{"compound": "In2(C2O4)(SeO3)2·4H2O", "space_group": "P-1", "method": "r2SCAN+rVV10", "in-plane me* [mₑ]": 9.9, "density of states effective mass for electrons [mₑ]": 6.9, "effective density of states for electrons at T = 300 K [cm^-3]": 4.5e+20, "spacing of the two lowest CBs [eV]": 0.81, "mh* [mₑ]": 2.5, "hole eff. mass (in-plane) [mₑ]": 4.1}
{"compound": "Hf2CuBi", "space_group": "P21/m", "method": "r2SCAN", "N(EF) [per eV per atom]": 0.60}